Computed values

formula; method; valence offset (film less substrate) [eV]; conduction offset (film less substrate) [eV]
tetragonal strontium peroxide (001)/orthorhombic CsCuO (100) heterojunction; r2SCAN+rVV10 with HSE06 band edges; -1.61; 0.91